Simulation summary

When a C atom (in C4F3; bonded to 2 C, and to N of the surface) of reacted hexafluorobutadiene (split into 3 × F (on Al) and C4F3 (on Al and N)) on bare AlN(10-10) surface (surface coverage 1.08 nm⁻²) is calculated with r2SCAN+rVV10 (remark: other products may be lower), the min. C-C bond distance is 1.45 Å, the longest C–C bond length is 1.54 Å, the r(C_ads–N_surf) is 1.30 Å and the height above the topmost non-hydrogen atom of the adsorbate-free surface is 1.2 Å.